Computed values

| compound | system | theory | remark | transition level above valence band of amorphous Si3N4 (+3/+2) [eV] |
|---|---|---|---|---|
| an N vacancy near the interface of SiO2 on Si3N4 (model 2) | 0.0 Å into the amorphous Si3N4 from interface 1 | TASK | one site in one model; a metastable level in HSE06; the glass itself may hold the carrier; the defect moves or rebonds away from this site; includes a wider rearrangement of the stack; its rebonding leaves an atom further out short of a bond; an unsure charge correction; the same calculation in HSE06 missed its lab check | 0.43 |